transition-state theory on optB88-vdW//r2SCAN+rVV10 run on bare NiSi(010), in the setting Pnma, whose b is the shortest axis, reaction Hf(NMe2)4 → Hf(NMe2)3* + NMe2* (Hf(NMe2)4 = tetrakis(dimethylamido)hafnium) at a full inhibitor layer of aniline (bound by aniline → C6H6N* + H*; 2.7 per nm²), 1.13 nm² cell, gas at 10 Pa (remark: not checked against measurements; from a constrained structure, not a true saddle; the slab has a lower form; with estimated vibrations) finished: common logarithm of the forward reaction rate coefficient (per second, from the adsorbed state) at 250 °C = -18.8
transition-state theory on rev-vdW-DF2//r2SCAN+rVV10 run on amorphous TiO2 with 4.1 OH per nm², carrying the product of O-H* + MoO2(acac)2 → O-MoO2(acac)* + Hacac, reaction MoO2(acac)* + H2 → (MoO2(acac)·H2)* (with its H-H bond parted), 1.46 nm² cell, gas at 10 Pa (remark: not checked against measurements; one patch of a glass that a learned potential made; the precursor's own reaction is doubtful; with estimated vibrations) finished: common logarithm of the forward reaction rate coefficient (per second, from the adsorbed state) at 250 °C = -6.1
transition-state theory on rev-vdW-DF2//r2SCAN+rVV10 run on bare Co(0001) surface, reaction Ru(tmm)(CO)3 → Ru(tmm)(CO)2* + CO* (Ru(tmm)(CO)3 = tricarbonyl(trimethylenemethane)ruthenium) at a full inhibitor layer of butanal (bound by butanal → C4H7O* + ½ H2; 6.1 per nm²), 1.47 nm² slab cell, gas phase at 10 Pa (remark: not checked against measurements; from a constrained structure, not a true saddle; the inhibitors move aside, over an unknown barrier; with estimated vibrations) finished: common logarithm of the forward reaction rate coefficient (per second, from the adsorbed state) at 250 °C = -45.1
transition-state theory on optB88-vdW//r2SCAN+rVV10 run on Ru(0001)-(2×2)-O (0.25 ML, hcp sites), reaction [C6H6N]* + MoO2Cl2 → Cl* + [C6H6N]MoO2Cl* at a full inhibitor layer of aniline (bound by aniline → C6H6N* + ½ H2; 4.0 per nm²), 1.76 nm² slab cell, gas phase at 10 Pa (remark: not checked against measurements; from a constrained structure, not a true saddle; with estimated vibrations) finished: common logarithm of the forward reaction rate coefficient (per second, from the adsorbed state) at 400 °C = 1.8
transition-state theory on rev-vdW-DF2//r2SCAN+rVV10 run on amorphous SiO2 with 4.1 OH per nm², reaction O-[C3H9Si]* + Mo(MeCp)(CO)2(NO) → O-Mo(CO)2(NO)* + [C3H9Si]MeCp (Mo(MeCp)(CO)2(NO) = dicarbonyl(methylcyclopentadienyl)(nitrosyl)molybdenum) at a full inhibitor layer of (dimethylamino)trimethylsilane (bound by SiMe3(NMe2) + H* → SiC3H9* + C2H7N; 2.8 per nm²), 1.45 nm² cell, gas at 10 Pa (remark: not checked against measurements; from a constrained structure, not a true saddle; one patch of a glass that a learned potential made; the slab has a lower form; with estimated vibrations) finished: common logarithm of the forward reaction rate coefficient (per second, from the adsorbed state) at 250 °C = -27.7
transition-state theory on optB88-vdW//r2SCAN+rVV10 run on bare Cu(111) surface, reaction Ru(chd)(CO)3 → Ru(CO)3* + chd* (Ru(chd)(CO)3 = tricarbonyl(1,3-cyclohexadiene)ruthenium) at a full inhibitor layer of 3-hexyne (bound by hexyne → C6H9* + ½ H2; 2.7 per nm²), less one molecule per cell,, 1.48 nm² slab cell, gas phase at 10 Pa (remark: not checked against measurements; from a constrained structure, not a true saddle; the inhibitors move aside, over an unknown barrier; the top may be a constrained point on the way into the layer; with estimated vibrations) finished: common logarithm of the forward reaction rate coefficient (per second, from the adsorbed state) at 250 °C = 6.1
transition-state theory on optB88-vdW//r2SCAN+rVV10 run on OH-terminated wz-CoO(0001), 5.7 bridge-bonded OH per nm², a model for cobalt's native oxide, reaction O-[C3H9Si]* + HfCl4 → O-HfCl3* + [C3H9Si]Cl at a full inhibitor layer of (dimethylamino)trimethylsilane (bound by SiMe3(NMe2) + H* → SiC3H9* + C2H7N; 2.8 per nm²), less one molecule per cell,, 1.40 nm² slab cell, gas phase at 10 Pa (remark: not checked against measurements; a higher saddle may lie on the way; from a constrained structure, not a true saddle; this method nearly closes the oxide's gap; with estimated vibrations) finished: common logarithm of the forward reaction rate coefficient (per second, from the adsorbed state) at 250 °C = -8.8
transition-state theory on optB88-vdW//r2SCAN+rVV10 run on amorphous MoO3 with 4.1 OH per nm² (a model of molybdenum's native oxide), reaction O-[C4H12NSi]* + Ru(EtCp)2 → O-Ru(EtCp)* + [C4H12NSi]EtCp (Ru(EtCp)2 = bis(ethylcyclopentadienyl)ruthenium) at a full inhibitor layer of bis(dimethylamino)dimethylsilane (bound by SiMe2(NMe2)2 + H* → SiC4H12N* + C2H7N; 2.0 per nm²), less one molecule per cell,, 1.46 nm² cell, gas at 10 Pa (remark: not checked against measurements; from a constrained structure, not a true saddle; its electronic state is in doubt; one patch of a glass that a learned potential made; the adsorbed precursor is ionized, so this holds only at about one per cell; with estimated vibrations) finished: common logarithm of the forward reaction rate coefficient (per second, from the adsorbed state) at 250 °C = -19.6
transition-state theory on optB88-vdW//r2SCAN+rVV10 run on bare W(110) surface, reaction WOCl4 → WOCl3* + Cl* at a full inhibitor layer of aniline (bound by aniline → C6H6N* + ½ H2; 2.7 per nm²), less one molecule per cell,, 1.48 nm² slab cell, gas phase at 10 Pa (remark: not checked against measurements; an unconfirmed saddle; with estimated vibrations) finished: common logarithm of the forward reaction rate coefficient (per second, from the adsorbed state) at 400 °C = 12.6
transition-state theory on ωB97M-V//r2SCAN+rVV10 run on amorphous HfO₂ with 6.7 OH/nm², reaction O-H* + Mo(cht)(CO)3 → O-Mo(CO)3(cht·H)* (Mo(cht)(CO)3 = tricarbonyl(cycloheptatriene)molybdenum), 1.19 nm² slab cell, gas phase at 10 Pa (remark: r2SCAN+rVV10 missed its lab check on sticking probabilities; a higher saddle may lie on the way; a lower path may exist; one patch of a glass that a learned potential made; with estimated vibrations) finished: common logarithm of the forward reaction rate coefficient (per second, from the adsorbed state) at 250 °C = -6.3
transition-state theory on optB88-vdW//r2SCAN+rVV10 run on amorphous Al₂O₃ with 7.2 OH/nm², reaction Ru(dmpd)2 → Ru(dmpd)* + dmpd* (Ru(dmpd)2 = bis(2,4-dimethylpentadienyl)ruthenium), 2.22 nm² slab cell, gas phase at 10 Pa (remark: r2SCAN+rVV10 missed its lab check on sticking probabilities; a higher saddle may lie on the way; an approximate top, which may be no true saddle; one patch of a glass that a learned potential made; other bonds change too; the slab has a lower form; with estimated vibrations) finished: common logarithm of the forward reaction rate coefficient (per second, from the adsorbed state) at 250 °C = -14.6
transition-state theory on HSE06-D3(BJ)//r2SCAN+rVV10 run on amorphous Si₃N₄, surface groups: 4.3 NH₂/nm² + 4.3 NH/nm², reaction NH2* + APTES → C9H22NO3Si* + NH3 (APTES = (3-aminopropyl)triethoxysilane), 1.16 nm² slab cell, gas phase at 10 Pa (remark: r2SCAN+rVV10 missed its lab check on sticking probabilities; a higher saddle may lie on the way; crowded by its periodic images; its edge-sharing tetrahedra may be unusually reactive; one patch of a glass that a learned potential made; the slab has a lower form) finished: common logarithm of the forward reaction rate coefficient (per second, from the adsorbed state) at 250 °C = -3.3
transition-state theory on rev-vdW-DF2//r2SCAN+rVV10 run on bare TiN(100), reaction TiBr4 → TiBr3* + Br* at a full inhibitor layer of aniline (bound by aniline → C6H6N* + ½ H2; 4.5 per nm²), less one molecule per cell,, 1.78 nm² cell, gas at 10 Pa (remark: not checked against measurements; from a constrained structure, not a true saddle; the top may be a constrained point on the way into the layer; with estimated vibrations) finished: common logarithm of the forward reaction rate coefficient (per second, from the adsorbed state) at 400 °C = 8.3
transition-state theory on rev-vdW-DF2//r2SCAN+rVV10 run on hydroxylated hexagonal La2O3(0001), with 10.0 OH per nm², reaction Ru(tmm)(CO)3 → Ru(tmm)(CO)2* + CO (Ru(tmm)(CO)3 = tricarbonyl(trimethylenemethane)ruthenium) at a full inhibitor layer of aniline (bound by aniline + OH* → C6H6N* + H2O; 3.3 per nm²), 1.20 nm² cell, gas at 10 Pa (remark: not checked against measurements; from a constrained structure, not a true saddle; the slab has a lower form; the surface has many forms, and lower ones may exist; with estimated vibrations) finished: common logarithm of the forward reaction rate coefficient (per second, from the adsorbed state) at 250 °C = -25.1
transition-state theory on rev-vdW-DF2//r2SCAN+rVV10 run on amorphous WO3 with 4.1 OH per nm² (a model of tungsten's native oxide), carrying the product of O-H* + RuCpEt(CO)2 → O-Ru(C5H5)(CO)2* + C2H6, reaction Ru(C5H5)(CO)2* + H2 → RuH(CO)2* + CpH, 1.46 nm² slab cell, gas phase at 10 Pa (remark: not checked against measurements; a lower path may exist; one patch of a glass that a learned potential made; the precursor's own reaction is doubtful) finished: common logarithm of the forward reaction rate coefficient (per second, from the adsorbed state) at 250 °C = -4.1
transition-state theory on ωB97M-V//r2SCAN+rVV10 run on (2×1)-reconstructed Si(100) with each dimer capped by one OH and one H (OH groups all on the same side of the row), reaction O-[C3H9Si]* + HfCl4 → O-HfCl3* + [C3H9Si]Cl at a full inhibitor layer of (dimethylamino)trimethylsilane (bound by SiMe3(NMe2) + H* → SiC3H9* + C2H7N; 3.4 per nm²), less one molecule per cell,, 1.18 nm² slab cell, gas phase at 10 Pa (remark: not checked against measurements; with estimated vibrations) finished: common logarithm of the forward reaction rate coefficient (per second, from the adsorbed state) at 250 °C = -8.1
transition-state theory on rev-vdW-DF2//r2SCAN+rVV10 run on Cu2O(100) with 5.6 bridging OH per nm² (a model of copper's native oxide), carrying the product of Mo(cht)(CO)3 → Mo(cht)(CO)2* + CO, reaction Mo(cht)(CO)2* + H2 → Mo(cht)(CO)(H2)* + CO, 1.43 nm² slab cell, gas phase at 10 Pa (remark: not checked against measurements; an unconfirmed saddle; the adsorbed and transition states count from slightly different forms of the surface; with estimated vibrations) finished: common logarithm of the forward reaction rate coefficient (per second, from the adsorbed state) at 250 °C = -1.0
transition-state theory on optB88-vdW//r2SCAN+rVV10 run on amorphous-like RuO₂ layer on Ru(0001) with 3.8 surface OH per nm² (modelling Ru's native oxide), reaction O-H* + Ru(tmm)(CO)3 → O-Ru(CO)3(tmm·H)* (Ru(tmm)(CO)3 = tricarbonyl(trimethylenemethane)ruthenium) at a full inhibitor layer of pyridine (bound by pyridine → pyridine*; 1.9 per nm²), 1.57 nm² slab cell, gas phase at 10 Pa (remark: not checked against measurements; its electronic state is in doubt; one patch of a glass that a learned potential made; the reference layer relaxed to a lower form; with estimated vibrations) finished: common logarithm of the forward reaction rate coefficient (per second, from the adsorbed state) at 250 °C = -1.6
transition-state theory on optB88-vdW//r2SCAN+rVV10 run on Si0.5Ge0.5(100), with OH on each dimer's Si and H on its Ge, on alternate sides of the row, reaction Ge-H* + Ru(tmm)(CO)3 → Ge-Ru(CO)3(tmm·H)* (Ru(tmm)(CO)3 = tricarbonyl(trimethylenemethane)ruthenium) at a full inhibitor layer of (dimethylamino)trimethylsilane (bound by SiMe3(NMe2) + H* → SiC3H9* + C2H7N; 3.3 per nm²), less one molecule per cell,, 1.22 nm² cell, gas at 10 Pa (remark: not checked against measurements; from a constrained structure, not a true saddle; one random arrangement of the alloy; with estimated vibrations) finished: common logarithm of the forward reaction rate coefficient (per second, from the adsorbed state) at 250 °C = -1.0
transition-state theory on rev-vdW-DF2//r2SCAN+rVV10 run on clean distorted cubic-phase TaN(100), reaction BuSH → SH* + C4H9* (BuSH = butanethiol), 1.54 nm² slab cell, gas phase at 10 Pa (remark: this method missed its lab check on sticking probabilities; a structure isn't fully relaxed; its electronic state is in doubt; the ideal slab's distortion is peculiar to this cell; with estimated vibrations) finished: common logarithm of the forward reaction rate coefficient (per second, from the adsorbed state) at 250 °C = 5.4
transition-state theory on rev-vdW-DF2//r2SCAN+rVV10 run on SiC (4H polytype, (0001) surface, one H bound to each top Si), reaction Si-H* + HfCp(NMe2)3 → Si-NMe2* + HfH(C5H5)(NMe2)2 (HfCp(NMe2)3 = (cyclopentadienyl)tris(dimethylamido)hafnium), 0.98 nm² slab cell, gas phase at 10 Pa (remark: this method missed its lab check on sticking probabilities; on the hexagonally stacked one of this polytype's two terraces; with estimated vibrations) finished: common logarithm of the forward reaction rate coefficient (per second, from the adsorbed state) at 250 °C = -17.1
transition-state theory on optB88-vdW//r2SCAN+rVV10 run on bare Mo(110) surface, reaction MoO2Cl2 → MoO2Cl* + Cl* at a full inhibitor layer of butyltrihydroxysilane (bound by Si(nBu)(OH)3 → SiC4H11O3* + ½ H2; 5.2 per nm²), 1.54 nm² slab cell, gas phase at 10 Pa (remark: not checked against measurements; from a constrained structure, not a true saddle; the adsorbed precursor is ionized, so this holds only at about one per cell; the inhibitors move aside, over an unknown barrier; the reference layer relaxed to a lower form; the top may be a constrained point on the way into the layer; with estimated vibrations) finished: common logarithm of the forward reaction rate coefficient (per second, from the adsorbed state) at 400 °C = -6.3